Computed values

When a Ge-on-Hf antisite defect (Ge$_{Hf}$) in scheelite-type HfGeO$_{4}$ (Δμ at the growth limit of lowest defect ΔH$_{f}$) is calculated with r²SCAN with HSE06 band edges (remark: further charges may be stable), the formation energy with the Fermi level at midgap is 2.52 eV.
When tetragonal CuInSnSe$_{4}$ in I$\bar{4}$ is calculated with GW (G0W0 from r²SCAN), the calculated min. direct gap is 1.28 eV, the calculated energy gap including spin-orbit interaction is 1.21 eV and the calculated smallest direct gap including spin–orbit coupling (SOC) is 1.21 eV. Measurements on CuInSnSe4 (tetragonal) find a band gap of 0.71 eV.
When Ba5P3 in C2/m is calculated with r²SCAN+rVV10, the band center ε_5p − E$_{VBM}$ of occupied Ba states is -14.45 eV and the band center ε_3p − E$_{VBM}$ of occupied P states is -2.24 eV.
We ran r²SCAN+rVV10 on rhombohedral Na$_{4}$UZr$_{3}$Te$_{8}$ in R$\bar{3}$m and found that its average Bader charge of Na is 0.85 e, its average Bader charge of U is 1.63 e, its average Bader charge of Zr is 1.64 e and its average Bader charge of Te is -1.24 e.